With r²SCAN, we obtain for Sr4Ta2O9 (P21/c) a mean Bader atomic volume of strontium of 16.4 Å3, a mean Bader atomic volume of tantalum of 9.2 Å3 and a mean Bader atomic volume of oxygen of 14.6 Å3.

Calculations on V3Ni7 (C2/m) with r²SCAN + spin-orbit coupling yield a magnetocrystalline anisotropy coefficient of 0.055 MJ/m³, an E_MAE of 0.019 meV per magnetic atom, a μ₀H_K of 0.44 T, a κ (magnetic hardness) of 0.83, a theoretical (BH)_max of 20 kJ/m³ and a spin contribution to the magnetization of 0.32 T.